Simulation summary

1. CHCHCC adsorbed on Al/Cu-terminated η2-CuAl(001) (axes b < c < a): rev-vdW-DF2 (remark: this method missed its lab check) formation energy relative to CH4(g) and H2(g) 6.09 eV
2. gallium substituting for hafnium near the interface of amorphous HfO2 on amorphous InGaZn4O7, 2.1 Å into the amorphous HfO2 from interface 2, at a site bonded to 8 O, Fermi level at the VBM of amorphous InGaZn4O7, against α-Ga and hcp Hf: HISS (remark: one site in one model; a hybrid's energy for a metal is a doubtful reference; not checked against measurements) formation energy, charge state +2 3.22 eV, formation energy, charge state +1 4.79 eV, formation energy, charge state 0 7.79 eV, formation energy, charge state -1 9.47 eV
3. SiCl2N(CH3)2 on a tetragonal MoSi2(110) surface terminated by both Mo and Si atoms: r²SCAN+rVV10//rev-vdW-DF2 (remark: the same calculation in rev-vdW-DF2 missed its lab check; some starts fell apart, so it may be short-lived) ΔEf (references: CH4(g), NH3(g), SiH4(g), HCl(g), H2(g)) -1.90 eV
4. SiH3 adsorbed on the W-precovered (18.5 nm⁻²), Si-terminated (112) surface of tetragonal WSi2, 1.24 nm² cell: RPBE//rev-vdW-DF2 (remark: the same calculation in rev-vdW-DF2 missed its lab check on clean surfaces; an adsorbed state may be short-lived; the layer is metastable) formation energy relative to SiH4(g) and H2(g) -2.38 eV
5. chlorine interstitial (Cl_i) in amorphous Ga2O3, at a site where it rests at charge -1 as a chloride ion, with Cl bonded to Ga at 2.33 Å, Fermi level at the conduction band minimum, against ½Cl2: DD-PBE0 (remark: a learned potential made the glass; not checked against measurements; one site in one model; includes a lasting rearrangement of the glass) formation energy of the defect in the -1 charge state -2.43 eV
6. O vacancy near the interface of HfO2 on SiO2 on Si(001), 4.6 Å into the amorphous HfO2 from interface 3, the second interface of SiO2 with HfO2, at a site bonded to 3 Hf, Fermi level at the VBM of Si, against O2 molecules: DFT-HSE06 (remark: one site in one model; includes a wider rearrangement of the stack; not converged with the cell's size; a lower structure may be missing; not checked against measurements) formation energy, charge state +2 4.87 eV
7. atomic H on Si-terminated IrSi(011) (b < a < c setting) with 7.6 Si per nm² preadsorbed, 1.57 nm² cell: optB88-vdW//rev-vdW-DF2 (remark: the same calculation in rev-vdW-DF2 missed its lab check on clean surfaces) formation energy E_f with respect to gaseous H2 -0.53 eV, E_ads − E_ads(clean surface), positive if weaker -0.25 eV
8. CH3O-precovered (7.8 nm⁻²), Si-terminated NbSi2(10-12) with adsorbed SiH3SiHSiH3, 1.53 nm² cell: rev-vdW-DF2 (remark: this method missed its lab check on clean surfaces; the surface itself rearranges; the layer rearranges into a higher form than its reference, and a lower one may exist) formation energy relative to SiH4(g) and H2(g) 0.65 eV
9. interstitial Cl in amorphous In-Ga-Zn oxide (In:Ga:Zn = 1:4:1), at a site where it rests at charge -1 as a chloride ion, with Cl bonded to Zn at 2.43 Å, In at 2.83 Å, In at 3.00 Å, Fermi level at the conduction band minimum, against ½Cl2: HSE06 (relaxed in HSE06) (remark: a learned potential made the glass; not checked against measurements; one site in one model) formation energy of the defect in the -1 charge state -0.61 eV
10. interstitial F in amorphous In-Zn oxide (In:Zn = 1:5), at a site where it rests at charge -1 as a fluoride ion, with F bonded to Zn at 1.96 Å, Zn at 2.04 Å, Zn at 2.10 Å, Fermi level at the conduction band minimum, against ½F2: DFT-r2SCAN (remark: a learned potential made the glass; not checked against measurements; one site in one model) formation energy of the defect in the -1 charge state -2.67 eV
11. SiI2CH3* on Si-terminated Mo5Si3(110): RPBE//rev-vdW-DF2 (remark: the same calculation in rev-vdW-DF2 missed its lab check; some starts fell apart, so it may be short-lived) reaction energy of formation from gaseous CH4, SiH4, HI and H2 -1.10 eV
12. Hf(MeCp)N adsorbed on Hf/N-terminated HfN(100): RPBE//rev-vdW-DF2 (remark: the same calculation in rev-vdW-DF2 missed its lab check) formation energy referenced to solid Hf and gas-phase CH4, NH3 and H2 6.41 eV
13. interstitial O near the interfaces of ZrO2 on an interfacial SiO2 layer on Si(001), 0.9 Å into the amorphous SiO2 from interface 1, the upper (001) face of Si against SiO2, bonded to 2 Si at charge +1, bonded to 2 Si at charge -2, Fermi level at the VBM of Si, against O2 molecules: HISS (remark: one site in one model; the defect moves or rebonds away from this site; not converged with the cell's size; its depth differs with its charge; not checked against measurements) formation energy, charge state -2 -1.58 eV
14. O vacancy near the interface of nitrided SiO2 on 4H-SiC(11-20), 2.6 Å into the amorphous SiO2 from interface 1, at a site bonded to 2 Si, Fermi level at the VBM of 4H-SiC, against O2 molecules: DFT-HSE06 (remark: one site in one model; not checked against measurements) formation energy, charge state 0 5.25 eV
15. interstitial O in amorphous In-Zn oxide (In:Zn = 5:1), at a site where it rests at charge 0 as a peroxide ion, with O bonded to In at 2.13 Å, In at 2.21 Å, and O bonded to In at 2.14 Å, In at 2.33 Å, In at 2.63 Å, Fermi level at the conduction band minimum, against ½O2: DFT-HSE06 (remark: a learned potential made the glass; not checked against measurements, and a related check on crystals missed; one site in one model; includes a lasting rearrangement of the glass) formation energy of the defect in the -2 charge state 0.18 eV
16. AlH3Br adsorbed on the ZrAl3(110) surface, D0₂₃ structure, Al-terminated: optB88-vdW//rev-vdW-DF2 (remark: the same calculation in rev-vdW-DF2 missed its lab check; some starts fell apart, so it may be short-lived) formation energy referenced to solid Al and gas-phase HBr and H2 -2.53 eV